DFT results

[rev-vdW-DF2] loss of N(CH3)2 from cyclopentadienyl Al(N(CH3)2)2(Cp)* to give Al(N(CH3)2)(Cp)* and N(CH3)2* on the Al termination of NiAl(100) (remark: this method puts whole depositions too far uphill; an adsorbate's ring lies on the surface, and has nearly left its metal): reaction energy with each species adsorbed separately = -0.15 eV
[PBE0-D3(BJ)//ωB97X-D3(BJ)] gas-phase conversion of SiH3N(CH3)2 to SiH3OCH2CH3 via protonolysis by CH3CH2OH with release of HN(CH3)2 (remark: the same calculation in ωB97M-V missed its lab check on activation energies): enthalpy of the singlet transition state relative to the separated reactants at 298 K = 43.8 kJ mol⁻¹
[RPBE on r2SCAN geometries] initially bare cubic TaN(100), then modified (N replaced by 3 Cl: 1.3 per nm²), recoil ejection of Cl from the surface, topmost Cl, bonded to 1 surface Ta atom, initial velocity along the outward normal, 0.77 nm² supercell, T = 0 K (remark: not checked against measurements): unrelaxed binding energy of Cl (cost of removal as a neutral atom, all atoms fixed) = 4.10 eV
[hybrid DFT (HSE06)] wurtzite GaN, Mn incorporated on the Ga sublattice neighboring a missing Ga atom, charge +1, spin 2, about C1 symmetry, nucleus: N with 3 Ga at 1.93 Å, 3.89 Å from the atom with the most spin (remark: a state with opposed spins is lower; the ground state is unsure): ¹⁴N principal hyperfine coupling constant (smallest in magnitude) = -0.11 MHz, ¹⁴N principal hyperfine coupling constant (middle by magnitude) = -0.27 MHz, ¹⁴N HFC tensor principal value of greatest magnitude = 28.2 MHz, core-polarization correction to the ¹⁴N Fermi-contact hyperfine coupling = -9.64 MHz